Computed values

CaZrO<sub>3</sub> perovskite ((110)-oriented film under 0% biaxial strain, space group P-1) was studied in r2SCAN+rVV10 (remark: not checked against measurements), where its average Ca bond length equals 2.436 angstrom, its min. Ca bond length equals 2.324 angstrom, its effective coordination number (ECoN) of Ca equals 6.2, its largest Ca displacement magnitude u<sub>max</sub> from ideal positions equals 0.29 angstrom, its average Zr bond length equals 2.097 angstrom and its min. Zr bond length equals 2.090 angstrom.